PBEsol + Landauer transport predicts that H at the Σ3(112)[1-10] symmetric tilt GB in fcc Rh (interstitially segregated, 1.41 solute atoms per square nanometre) (remark: the same calculation in r2SCAN missed its lab check on pure metals' clean boundaries; may not be converged) has a segregation-induced change in GB specific resistance of -0.004 fΩ m², a resistance-area product of 0.382 fΩ m², a mean electron reflectance of 46.7 % and a Landauer conductance per unit area of 1.223 ×10¹⁵ S/m².

LAK + Landauer transport predicts that Ti solute at the (20-21)[1-210] STGB in hcp Ru (occupying Ru lattice sites, 1.39 solutes per nm²) (remark: the same calculation in r2SCAN missed its lab check on pure metals' clean boundaries; may not be converged) has a segregation-induced change in GB specific resistance of 0.091 fΩ m², a resistance-area product of 0.557 fΩ m², a mean electron reflectance of 45.6 % and a Landauer conductance per unit area of 0.8185 ×10¹⁵ S/m².

r²SCAN + Landauer transport gives Ti at the Σ11 (113)[1-10] symmetric tilt grain boundary in bcc Mo (substituting for Mo, 1.01 solute atoms per nm²) (remark: this method missed its lab check on pure metals' clean boundaries; may not be converged) a segregation-induced change in GB specific resistance of -0.004 fΩ m², a resistance-area product of 0.854 fΩ m², a mean electron reflectance of 51.0 % and a Landauer conductance per unit area of 0.5973 ×10¹⁵ S/m².

r²SCAN + Landauer transport gives Co substituting for Ni at the Σ5 (310)[001] symmetric tilt grain boundary in CsCl-type NiAl (3.86 solute atoms per nm²) (remark: this method missed its lab check on pure metals' clean boundaries; the solute hardly binds there; the solute's site lies off the boundary plane; what a magnetic solute adds depends strongly on the functional; the functionals differ on the solute's moment; may not be converged) a segregation-induced change in GB specific resistance of 0.23 fΩ m², a resistance-area product of 0.805 fΩ m², a mean electron reflectance of 44.6 % and a Landauer conductance per unit area of 0.5542 ×10¹⁵ S/m².

r²SCAN + Landauer transport predicts that Si at the Σ17 (410)[001] symmetric tilt grain boundary in fcc Cu (substituting for Cu, 1.26 solute atoms per nm²) (remark: this method missed its lab check on pure metals' clean boundaries; may not be converged) has a segregation-induced change in GB specific resistance of 0.047 fΩ m², a resistance-area product of 0.176 fΩ m², a mean electron reflectance of 16.6 % and a Landauer conductance per unit area of 0.9466 ×10¹⁵ S/m².

PBEsol + Landauer transport predicts that C substituting for Si at the (011) twin boundary in C54 TiSi2 (0.88 solute atoms per nm², with a the shortest axis and c the longest) (remark: the same calculation in r2SCAN missed its lab check on pure metals' clean boundaries) has a segregation-induced change in GB specific resistance of 0.036 fΩ m², a resistance-area product of 0.814 fΩ m², a mean electron reflectance of 33.2 % and a Landauer conductance per unit area of 0.4081 ×10¹⁵ S/m².

LAK + Landauer transport predicts that C at the Σ11 (113)[1-10] symmetric tilt grain boundary in fcc Ir (interstitial, 8.16 solute atoms per nm²) (remark: the same calculation in r2SCAN missed its lab check on pure metals' clean boundaries) has a segregation-induced change in GB specific resistance of 0.392 fΩ m², a resistance-area product of 0.693 fΩ m², a mean electron reflectance of 58.2 % and a Landauer conductance per unit area of 0.8399 ×10¹⁵ S/m².

r²SCAN + Landauer transport gives P substituting for Al at the Σ5 (310)[001] symmetric tilt grain boundary in CsCl-type RuAl (3.55 solute atoms per nm²) (remark: this method missed its lab check on pure metals' clean boundaries; may not be converged) a segregation-induced change in GB specific resistance of 0.25 fΩ m², a resistance-area product of 2.65 fΩ m², a mean electron reflectance of 77.6 % and a Landauer conductance per unit area of 0.2929 ×10¹⁵ S/m².